Computed values

[rev-vdW-DF2] NH on Al/Co-terminated CoAl(110) with 14.3 preadsorbed O atoms/nm², simulation cell of 0.91 nm² in the surface plane (remark: the surface itself rearranges; the layer rearranges into a lower form than its reference; an adsorbed state may be short-lived; the layer has a lower arrangement that the search missed; may include a further rebuilding of the surface; the layer is metastable): d_min(N–Al), adsorbate N to surface Al = 1.82 Å, d_min(N–Co), adsorbate N to surface Co = 1.94 Å, intra-adsorbate N–H bond length = 1.02 Å